First-principles data

With r2SCAN+rVV10, for the best-conducting or the mean polarisation, we obtain for V5Te8 [C2/m] (remark: above a zero of ε1 at 0.26 eV that is too damped to count) a lowest plasmon energy (best-conducting or mean polarization) of 18.18 eV.

Calculations on rhombohedral Sc3Fe7B2 [R-3m, #166] with r2SCAN, for the best-conducting or the mean polarisation yield a lowest plasmon energy (best-conducting or mean polarization) of 9.56 eV.

Calculations on orthorhombic Mn2Ni5Ge [Pbam, #55] with r2SCAN, for the best-conducting or the mean polarisation (remark: above a zero of ε1 at 1.34 eV that is too damped to count) yield a lowest plasmon energy (best-conducting or mean polarization) of 15.96 eV.

With r2SCAN, for the best-conducting or the mean polarisation, we obtain for monoclinic Na2ZnIn3 [Cm, #8] (remark: above a zero of ε1 at 0.91 eV that is too damped to count) a lowest plasmon energy (best-conducting or mean polarization) of 10.60 eV.